At the r2SCAN meta-GGA level, the neutral vacancy in hcp Os (36 atoms per supercell, pure elements as reference) shows an E_f of 3.14 eV.
According to GGA-PBEsol, a neutral N vacancy in Sr2BN2Br [R-3m] (24-atom cell, from the pure elements) has an E_f of 4.07 eV.